DFT results

Gd2ZnSb4 (P-4m2)
functional: r²SCAN+rVV10
mean Bader basin volume (Gd): 18.8 Å³
mean Bader basin volume (Zn): 16.8 Å³
mean Bader basin volume (Sb): 32.3 Å³

tetragonal Ba4LaIn5 (P4/mmm, tetragonal)
functional: r2SCAN
mean Bader basin volume (Ba): 31.2 Å³
mean Bader basin volume (La): 27.2 Å³
mean Bader basin volume (In): 44.1 Å³

ScCr2Pd9 (P4/mmm)
functional: r2SCAN
mean Bader basin volume (Sc): 9.7 Å³
mean Bader basin volume (Cr): 10.8 Å³
mean Bader basin volume (Pd): 16.6 Å³

tetragonal Sc5Zn2Sn (I4/mcm, tetragonal)
functional: r2SCAN
mean Bader basin volume (Sc): 14.0 Å³
mean Bader basin volume (Zn): 28.6 Å³
mean Bader basin volume (Sn): 40.5 Å³

Ni2IrZn8 (Cmmm)
functional: r2SCAN
mean Bader basin volume (Ni): 13.2 Å³
mean Bader basin volume (Ir): 20.5 Å³
mean Bader basin volume (Zn): 12.9 Å³

orthorhombic Dy2Al (Pnma, orthorhombic)
functional: r2SCAN
mean Bader basin volume (Dy): 21.8 Å³
mean Bader basin volume (Al): 34.7 Å³

triclinic C16H8Br4I3S12 (P-1, triclinic)
functional: r²SCAN+rVV10
mean Bader basin volume (C): 9.7 Å³
mean Bader basin volume (H): 6.0 Å³
mean Bader basin volume (S): 24.1 Å³
mean Bader basin volume (I): 45.9 Å³
mean Bader basin volume (Br): 31.7 Å³

tetragonal Rh4PdBe5 (P4/mmm, tetragonal)
functional: r2SCAN
mean Bader basin volume (Rh): 19.4 Å³
mean Bader basin volume (Pd): 18.6 Å³
mean Bader basin volume (Be): 2.1 Å³

orthorhombic RhPd6Pt5 (Immm, orthorhombic)
functional: r2SCAN
mean Bader basin volume (Rh): 14.2 Å³
mean Bader basin volume (Pd): 14.0 Å³
mean Bader basin volume (Pt): 16.4 Å³

orthorhombic La2BiF11 (Ibam, orthorhombic)
functional: r2SCAN
mean Bader basin volume (La): 19.0 Å³
mean Bader basin volume (Bi): 10.8 Å³
mean Bader basin volume (F): 15.6 Å³

triclinic SnVO(PO4) (P-1, triclinic)
functional: r²SCAN+U
mean Bader basin volume (Sn): 20.6 Å³
mean Bader basin volume (V): 8.2 Å³
mean Bader basin volume (P): 2.8 Å³
mean Bader basin volume (O): 13.9 Å³

alpha'-Sr2SiO4 (Pnma)
functional: r2SCAN
mean Bader basin volume (Sr): 16.4 Å³
mean Bader basin volume (Si): 2.7 Å³
mean Bader basin volume (O): 15.4 Å³

orthorhombic Ba3PtSb2 (Pnma, orthorhombic)
functional: r²SCAN+rVV10
mean Bader basin volume (Ba): 30.6 Å³
mean Bader basin volume (Pt): 30.4 Å³
mean Bader basin volume (Sb): 45.3 Å³

orthorhombic Nd11Ni4In9 (Cmmm, orthorhombic)
functional: r2SCAN
mean Bader basin volume (Nd): 22.6 Å³
mean Bader basin volume (Ni): 21.1 Å³
mean Bader basin volume (In): 31.6 Å³

Y3Rh2Si2 (Pbcm)
functional: r2SCAN
mean Bader basin volume (Y): 16.3 Å³
mean Bader basin volume (Rh): 24.1 Å³
mean Bader basin volume (Si): 22.6 Å³

Sr2MgPd4P3 (P-4m2)
functional: r2SCAN
mean Bader basin volume (Sr): 17.4 Å³
mean Bader basin volume (Mg): 6.3 Å³
mean Bader basin volume (Pd): 21.0 Å³
mean Bader basin volume (P): 20.1 Å³

tetragonal Y2Ni2Ag (P4/mbm, tetragonal)
functional: r2SCAN
mean Bader basin volume (Y): 15.5 Å³
mean Bader basin volume (Ni): 19.8 Å³
mean Bader basin volume (Ag): 25.4 Å³

orthorhombic Mg2Ga (Cmcm, orthorhombic)
functional: r2SCAN
mean Bader basin volume (Mg): 8.4 Å³
mean Bader basin volume (Ga): 42.3 Å³

orthorhombic KTl2SrBr5 (Cmc2_1, orthorhombic)
functional: r²SCAN+rVV10
mean Bader basin volume (K): 21.6 Å³
mean Bader basin volume (Tl): 33.8 Å³
mean Bader basin volume (Sr): 19.4 Å³
mean Bader basin volume (Br): 41.9 Å³

cubic Zr2TiV (Fm-3m, cubic)
functional: r2SCAN
mean Bader basin volume (Zr): 20.2 Å³
mean Bader basin volume (Ti): 17.4 Å³
mean Bader basin volume (V): 22.6 Å³

Rb2GeI2Cl2 (I4/mmm)
functional: r²SCAN+rVV10
mean Bader basin volume (Rb): 28.7 Å³
mean Bader basin volume (Ge): 16.7 Å³
mean Bader basin volume (I): 56.2 Å³
mean Bader basin volume (Cl): 29.6 Å³

tetragonal CdBeS2 (I-42d, tetragonal)
functional: r2SCAN
mean Bader basin volume (Cd): 19.2 Å³
mean Bader basin volume (Be): 2.0 Å³
mean Bader basin volume (S): 27.4 Å³

tetragonal RhAsO4 (I4_1md, tetragonal)
functional: r2SCAN
mean Bader basin volume (Rh): 11.4 Å³
mean Bader basin volume (As): 6.4 Å³
mean Bader basin volume (O): 10.5 Å³

monoclinic C19H13N5O2 (Cc, monoclinic)
functional: r²SCAN+rVV10
mean Bader basin volume (C): 10.2 Å³
mean Bader basin volume (H): 6.1 Å³
mean Bader basin volume (O): 16.9 Å³
mean Bader basin volume (N): 14.1 Å³